Computed values

TiH in P63/mmc; DFT (r2SCAN); calculated density: 4.38 g/cm³; energy above the lowest-energy combination of other phases: 109 meV atom⁻¹; E_coh per atom: 3.82 eV atom⁻¹; Fermi-level density of states: 0.84 per eV per atom
Ra2TiO4 in Pna21; DFT (r2SCAN); computed bandgap: 4.54 eV
BaAg2Se2 in #141; r2SCAN+rVV10; magnetic moment: 0.00 μ_B/atom
ordered K0.5Na0.5AlO2 in #82; DFT (r2SCAN); volume per atom: 13.4 Å³/atom